Calculated properties

| Crystal | Symmetry | System | Method | Principal ¹³C hyperfine value (smallest in size) [MHz] | Principal ¹³C hyperfine value (middle in size) [MHz] | Principal ¹³C hyperfine value (largest in size) [MHz] | Core-polarization part of the isotropic ¹³C hyperfine coupling [MHz] |
|---|---|---|---|---|---|---|---|
| 4H-SiC | P63mc | In on Si's site, 4H polytype, charge 0, spin 1/2, on the hexagonal site of Si, about C1 symmetry, nucleus: C with 4 Si at 1.88 to 1.89 Å, 5.93 Å from the atom with the most spin | DFT-HSE06 | -0.98 | -1.07 | 26.0 | -10.3 |